Calculated properties

LAK on r2SCAN geometries predicts that an In atom (bonded to 5 O; 3.97 Å from the defect) at an O vacancy holding one H (charge -1; as H on metal; the missing O was bonded to 1 In and 2 Zn; nearest metals Zn at 1.2 Å, In at 1.9 Å, Zn at 2.1 Å, Ga at 3.1 Å and Zn at 3.7 Å) in InGaZnO₄ in a low-density amorphous state at 5.53 g/cm³ (remark: such values missed their lab check, which had only other elements; a learned potential made the glass; metals trap two of the electrons, and in HSE06 such forms are almost never as stable as charge +1; includes a lasting rearrangement of the glass) has a quadrupole coupling constant C_Q of ¹¹⁵In of -143 MHz. r²SCAN predicts that polar orthorhombic ZrO₂ (space group 29) with cation-site Co at 3.12% and compensating O vacancies on 1.56% of the O sublattice (stress-free, one quasi-random Zr31CoO63 cell, single domain, axis 1 the long one and 3 along the polarization as counted from fluorite) (remark: not checked against measurements) has a piezoelectric tensor component e33 of -1.35 C/m2, a piezoelectric tensor component e31 of -1.81 C/m2, a piezoelectric tensor component e32 of -1.89 C/m2, a piezoelectric tensor component e15 of -0.29 C/m2 and a piezoelectric tensor component e24 of 0.69 C/m2. ωB97M-V//r2SCAN+rVV10 gives the ligand transfer F* + Si(CH3)4 → CH3* + SiF(CH3)3, which hands CH3 to a top Y atom (originally bonded to 3 O and 3 F) on Y₂O₃(111) (bixbyite, Ia-3, fluorinated surface, 3.1 F/nm²) (1.94 nm² cell) (remark: r2SCAN+rVV10 missed its lab check on barriers) an intrinsic activation energy (relative to the adsorbed reactant) of 2.92 eV, an energy of the transition state relative to the isolated reactants of 2.42 eV, a reverse activation energy from the adsorbed products of 2.10 eV and an overall barrier including desorption (largest rise from any state to a later one) of 2.92 eV. r2SCAN+rVV10 predicts that Cl on S's site with added H near the interface of amorphous HfO2 on monolayer MoS2 (1.3 Å into the monolayer MoS2 from interface 1) (remark: one site in one model; this method missed its lab check) has a r(O-H) at charge +2 of 0.973 Å, a harmonic O-H stretch frequency at charge +2 of 3510 cm^-1, an anharmonically corrected O-H stretching frequency, q = +2 of 3247 cm^-1, a harmonic O-D stretch wavenumber at charge state +2 of 2555 cm^-1 and an anharmonically corrected O-D stretch wavenumber for charge state +2 of 2416 cm^-1. HSE06-D3(BJ) on r2SCAN+rVV10 geometries predicts that a 5-layer stack of GaS in AbbA BccB AbbA BccB AbbA stacking (sites lettered from the bottom, anions in capitals) (remark: not checked against measurements) has a change in electrostatic potential from the bottom vacuum to the top vacuum of 0.0 mV and an out-of-plane 2D polarization (positive upward) of 0.000 pC/m. LAK on r2SCAN geometries gives an In atom (bonded to 5 O; 3.04 Å from the defect) at an O vacancy holding one H (charge -1; as H on metal; the missing O was bonded to 1 In and 2 Ga; nearest metals Ga at 1.8 Å, In at 2.1 Å, Ga at 2.7 Å, In at 3.2 Å and Zn at 3.3 Å) in a-InGaZnO (In:Ga:Zn = 2:1:1) (remark: such values missed their lab check, which had only other elements; a learned potential made the glass; it may ionize in a larger cell; metals trap two of the electrons, and in HSE06 such forms are almost never as stable as charge +1; includes a lasting rearrangement of the glass) a quadrupole coupling constant C_Q of ¹¹⁵In of 228 MHz. RPBE//r2SCAN+rVV10 gives the reaction H* + H* → H2(g) (recombinative desorption) at the two atoms of the upper terrace's last dimer (Si-H and Si-H) on H-covered Si(001)-2×1 with rebonded SB steps (4.73 nm² cell) (remark: not checked against measurements; a bare dimer is flat rather than buckled in some state) a reaction energy to the separated products of 1.83 eV, a pre-desorption reaction energy (to adsorbed products) of 1.81 eV and a product desorption energy of 0.02 eV. HSE06 (relaxed in HSE06) predicts that F interstitial in amorphous In-Zn-O (In:Zn = 1:3) (Fermi level at the conduction band minimum, against ½F2) (remark: a learned potential made the glass; not checked against measurements) has a standard deviation of the formation energy over sites, charge state -1 of 0.20 eV.